First-principles data

reaction Rh(MeCp)(chd)* → Rh(chd)* + (MeCp)* on Rh(111) precovered with 5.7 NH per nm², 1.57 nm² cell, chd: 1,3-cyclohexadiene / harmonic transition-state theory on optB88-vdW//rev-vdW-DF2 (remark: the same calculation in rev-vdW-DF2 missed its lab check on clean surfaces' barriers; the barrier may be far too high, as the path may not begin at the reactant's lowest pose; DFT didn't follow the whole path; may be too fast, as any rise to the separated fragments isn't counted) / log10(kf/s⁻¹) at 200 °C -3.0 / log10(kf/s⁻¹) at 300 °C -0.3 / log10(kf/s⁻¹) at 400 °C 1.5 / log10 of the unblocked reaction probability per gas-surface encounter at 300 °C (no blocking by the layer) -9.2
the reaction CH3CH(CH3)OH* → CH3CH(CH3)O* + H* on Ir(111) precovered with 1.9 (Cp) per nm², 1.61 nm² cell / harmonic transition-state theory on optB88-vdW//rev-vdW-DF2 (remark: the same calculation in rev-vdW-DF2 missed its lab check on clean surfaces' barriers; the layer has a lower arrangement that the search missed; may be too fast, as any rise to the separated fragments isn't counted) / log10(kf/s⁻¹) at 200 °C 7.7 / log10(kf/s⁻¹) at 300 °C 8.5 / log10(kf/s⁻¹) at 400 °C 9.1
the reaction (CH3)2NNH2* → CH3N(CH2)NH2* + H* on Ru(0001) precovered with 1.3 cod per nm², 1.59 nm² cell, cod: 1,5-cyclooctadiene / harmonic transition-state theory on rev-vdW-DF2 (remark: this method missed its lab check on clean surfaces' barriers; may be too fast, as any rise to the separated fragments isn't counted) / log10(kf/s⁻¹) at 200 °C 7.5 / log10(kf/s⁻¹) at 300 °C 8.4 / log10(kf/s⁻¹) at 400 °C 9.1